Formula; Case; Method; Remark; Isotropic part of the nitrogen-14 hyperfine tensor [MHz]; ¹⁴N anisotropic hyperfine constant b (A∥ = a + 2b) [MHz]
wurtzite AlN; vacancy–germanium complex (V(Al)–Ge(Al)), charge -1, spin 1/2, about Cs symmetry, nucleus: N with 3 Al at 1.79 to 1.80 Å, 3.4 Å from the atom with the most spin, mean of 2 alike; r2SCAN on HSE06 geometries; in a test radical the isotropic part was over 25% off the all-electron value; 6.14; 3.19